Simulation summary

SnHgK2Te4 (I-42m, No. 121) / HSE06 / calculated bandgap 1.10 eV